DFT results

amorphous form of InGaZnO$_{4}$, O atom (bonded to 3 In and 1 Zn; 2.43 Å from the defect) at an O vacancy (charge 0; the missing O was bonded to 1 In and 3 Zn; nearest metals In at 1.5 Å, Zn at 2.0 Å, Zn at 2.1 Å, Zn at 2.2 Å and Ga at 3.9 Å) | r²SCAN (remark: not checked against measurements; a learned potential made the glass; with the core hole its sign may differ) | initial-state O 1s binding-energy shift (relative to its element's mean in the defect-free film) -0.26 eV | initial-state O 1s binding-energy shift (relative to the same atom without the defect) 0.24 eV